First-principles data

1. SiO2(101) (α-cristobalite, 4.9 single silanols/nm²), reaction O-GaMe2* + MeNH2 → O-GaMe(NHMe)* + CH4 (co-reactant's ligand exchange; following O-H* + GaMe3 → O-GaMe2* + CH4; the grafted Ga is bonded to one O and one OH of the surface), 1.63 nm² cell: HSE06-D3(BJ)//r2SCAN+rVV10 lowest unoccupied level of the slab (after the step, with any gaseous product gone, relative to vacuum) -1.13 eV